Simulation summary

formula; space group; case; method; remark; result
Al2SeS2; I41md; at 600 K; r²SCAN+rVV10; -; "lattice thermal conductivity (κl) along [100] 2.5 W m-1 K-1; κL,b 2.5 W m-1 K-1; phonon thermal conductivity parallel to c 2.4 W m-1 K-1"
TmNbO4 (thulium niobate); C2/c, no. 15; temp. 300 K; DFT-r2SCAN; -; "lattice thermal conductivity (κl) along [100] 5.7 W m-1 K-1; κL,b 4.2 W m-1 K-1; phonon thermal conductivity parallel to c 5.5 W m-1 K-1"
MnK2Te2; Ibam, no. 72; temp. 300 K; r²SCAN+rVV10; -; "lattice thermal conductivity (κl) along [100] 0.93 W m-1 K-1; κL,b 0.61 W m-1 K-1; phonon thermal conductivity parallel to c 1.6 W m-1 K-1"
Zn2K3F7; I4/mmm, no. 139; temp. 300 K; DFT-r2SCAN; -; "lattice thermal conductivity (κl) along [100] 2.4 W m-1 K-1; κL,b 2.4 W m-1 K-1; phonon thermal conductivity parallel to c 1.4 W m-1 K-1"
Ho2O2Se; P-3m1, no. 164; temp. 600 K; DFT-r2SCAN; -; "lattice thermal conductivity (kL) 7.1 W m-1 K-1; isotope-pure lattice thermal conductivity (LTC) 7.2 W m-1 K-1; κph with boundary scattering for 100 nm grains 5.3 W m-1 K-1; lattice thermal diffusivity (D_lat) 3.0 mm²/s; heat capacity at constant volume (Cv) 2.35 MJ/(m³ K); heat-capacity-weighted anharmonic linewidth-to-frequency ratio in percent 2.4"
SnCuLa3S7; P63, no. 173; temp. 300 K; DFT-r2SCAN; -; "lattice thermal conductivity (kL) 1.8 W m-1 K-1; isotope-pure lattice thermal conductivity (LTC) 1.9 W m-1 K-1; κph with boundary scattering for 100 nm grains 1.2 W m-1 K-1; lattice thermal diffusivity (D_lat) 1.1 mm²/s; heat capacity at constant volume (Cv) 1.62 MJ/(m³ K); heat-capacity-weighted anharmonic linewidth-to-frequency ratio in percent 2.0"
MgBeSi2As4; I-4; at 600 K; DFT-r2SCAN; -; "lattice thermal conductivity (kL) 13 W m-1 K-1; isotope-pure lattice thermal conductivity (LTC) 13 W m-1 K-1; κph with boundary scattering for 100 nm grains 6.8 W m-1 K-1; lattice thermal diffusivity (D_lat) 6.9 mm²/s; heat capacity at constant volume (Cv) 1.88 MJ/(m³ K); heat-capacity-weighted anharmonic linewidth-to-frequency ratio in percent 1.2"
AgCrHfS4; Imma; at 600 K; DFT-r2SCAN; -; "lattice thermal conductivity (kL) 1.6 W m-1 K-1; isotope-pure lattice thermal conductivity (LTC) 1.6 W m-1 K-1; κph with boundary scattering for 100 nm grains 1.2 W m-1 K-1; lattice thermal diffusivity (D_lat) 0.80 mm²/s; heat capacity at constant volume (Cv) 1.98 MJ/(m³ K); heat-capacity-weighted anharmonic linewidth-to-frequency ratio in percent 5.2"
MgNb2S4; Pnnm; at 300 K; DFT-r2SCAN; -; "lattice thermal conductivity (κl) along [100] 18 W m-1 K-1; κL,b 4.7 W m-1 K-1; phonon thermal conductivity parallel to c 21 W m-1 K-1"
banalsite (Al4BaNa2Si4O16); Iba2, no. 45; temp. 600 K; DFT-r2SCAN; -; "lattice thermal conductivity (κl) along [100] 1.8 W m-1 K-1; κL,b 2.0 W m-1 K-1; phonon thermal conductivity parallel to c 2.2 W m-1 K-1"
BeCdSe2; I-42d, no. 122; temp. 600 K; DFT-r2SCAN; -; "lattice thermal conductivity (κl) along [100] 3.4 W m-1 K-1; κL,b 3.4 W m-1 K-1; phonon thermal conductivity parallel to c 2.8 W m-1 K-1"
IrRuSrO6; P312, no. 149; temp. 300 K; DFT-r2SCAN; -; "lattice thermal conductivity (κl) along [100] 7.0 W m-1 K-1; κL,b 7.0 W m-1 K-1; phonon thermal conductivity parallel to c 3.3 W m-1 K-1"
NbTaLi2O6; R3, no. 146; temp. 600 K; DFT-r2SCAN; -; "lattice thermal conductivity (kL) 2.7 W m-1 K-1; isotope-pure lattice thermal conductivity (LTC) 2.7 W m-1 K-1; κph with boundary scattering for 100 nm grains 2.4 W m-1 K-1; lattice thermal diffusivity (D_lat) 0.74 mm²/s; heat capacity at constant volume (Cv) 3.62 MJ/(m³ K); heat-capacity-weighted anharmonic linewidth-to-frequency ratio in percent 7.3"
Ca2LuRuO6; P21/c; at 600 K; DFT-r2SCAN; -; "lattice thermal conductivity (κl) along [100] 2.1 W m-1 K-1; κL,b 2.1 W m-1 K-1; phonon thermal conductivity parallel to c 2.1 W m-1 K-1"
RhPtF6; P-1, no. 2; temp. 600 K; DFT-r2SCAN; -; "lattice thermal conductivity (kL) 5.0 W m-1 K-1; isotope-pure lattice thermal conductivity (LTC) 5.0 W m-1 K-1; κph with boundary scattering for 100 nm grains 4.3 W m-1 K-1; lattice thermal diffusivity (D_lat) 1.6 mm²/s; heat capacity at constant volume (Cv) 3.16 MJ/(m³ K); heat-capacity-weighted anharmonic linewidth-to-frequency ratio in percent 5.5"
Bi4Ni4Ti3; I-42m, no. 121; temp. 300 K; DFT-r2SCAN; -; "lattice thermal conductivity (kL) 7.9 W m-1 K-1; isotope-pure lattice thermal conductivity (LTC) 8.0 W m-1 K-1; κph with boundary scattering for 100 nm grains 3.8 W m-1 K-1; lattice thermal diffusivity (D_lat) 4.0 mm²/s; heat capacity at constant volume (Cv) 1.99 MJ/(m³ K); heat-capacity-weighted anharmonic linewidth-to-frequency ratio in percent 0.50"
Al2MnSeS3; P1, no. 1; temp. 600 K; DFT-r2SCAN; -; "lattice thermal conductivity (κl) along [100] 3.7 W m-1 K-1; κL,b 3.8 W m-1 K-1; phonon thermal conductivity parallel to c 4.5 W m-1 K-1"
Sn2Ca3S7; P63, no. 173; temp. 300 K; r²SCAN+rVV10; -; "lattice thermal conductivity (kL) 2.8 W m-1 K-1; isotope-pure lattice thermal conductivity (LTC) 2.8 W m-1 K-1; κph with boundary scattering for 100 nm grains 1.8 W m-1 K-1; lattice thermal diffusivity (D_lat) 1.9 mm²/s; heat capacity at constant volume (Cv) 1.47 MJ/(m³ K); heat-capacity-weighted anharmonic linewidth-to-frequency ratio in percent 2.1"
MnPSe4; C2/m, no. 12; temp. 600 K; r²SCAN+rVV10; "metallic, and in good metals electrons carry most of the heat; the lattice part leaves out scattering by electrons, so may be too high"; "lattice thermal conductivity (kL) 4.5 W m-1 K-1; isotope-pure lattice thermal conductivity (LTC) 4.5 W m-1 K-1; κph with boundary scattering for 100 nm grains 3.5 W m-1 K-1; lattice thermal diffusivity (D_lat) 2.4 mm²/s; heat capacity at constant volume (Cv) 1.91 MJ/(m³ K); heat-capacity-weighted anharmonic linewidth-to-frequency ratio in percent 3.9"
SrZnMn(PO4)2; P-1; at 300 K; r²SCAN+U; -; "lattice thermal conductivity (kL) 2.2 W m-1 K-1; isotope-pure lattice thermal conductivity (LTC) 2.2 W m-1 K-1; κph with boundary scattering for 100 nm grains 1.8 W m-1 K-1; lattice thermal diffusivity (D_lat) 0.94 mm²/s; heat capacity at constant volume (Cv) 2.35 MJ/(m³ K); heat-capacity-weighted anharmonic linewidth-to-frequency ratio in percent 3.0"
AlScBa2Se5; Cmc21, no. 36; temp. 600 K; r²SCAN+rVV10; -; "lattice thermal conductivity (κl) along [100] 1.8 W m-1 K-1; κL,b 0.56 W m-1 K-1; phonon thermal conductivity parallel to c 0.74 W m-1 K-1"
WZrCu6S8; F-43m, no. 216; temp. 300 K; DFT-r2SCAN; -; "lattice thermal conductivity (kL) 2.9 W m-1 K-1; isotope-pure lattice thermal conductivity (LTC) 2.9 W m-1 K-1; κph with boundary scattering for 100 nm grains 1.6 W m-1 K-1; lattice thermal diffusivity (D_lat) 1.6 mm²/s; heat capacity at constant volume (Cv) 1.81 MJ/(m³ K); heat-capacity-weighted anharmonic linewidth-to-frequency ratio in percent 3.7"
Tm2CaS4; Pnma, no. 62; temp. 300 K; DFT-r2SCAN; -; "lattice thermal conductivity (kL) 3.6 W m-1 K-1; isotope-pure lattice thermal conductivity (LTC) 3.7 W m-1 K-1; κph with boundary scattering for 100 nm grains 2.3 W m-1 K-1; lattice thermal diffusivity (D_lat) 2.2 mm²/s; heat capacity at constant volume (Cv) 1.67 MJ/(m³ K); heat-capacity-weighted anharmonic linewidth-to-frequency ratio in percent 1.7"
MoW3Se4S4; P3m1, no. 156; temp. 300 K; r²SCAN+rVV10; -; "lattice thermal conductivity (kL) 64 W m-1 K-1; isotope-pure lattice thermal conductivity (LTC) 77 W m-1 K-1; κph with boundary scattering for 100 nm grains 21 W m-1 K-1; lattice thermal diffusivity (D_lat) 34 mm²/s; heat capacity at constant volume (Cv) 1.89 MJ/(m³ K); heat-capacity-weighted anharmonic linewidth-to-frequency ratio in percent 0.20"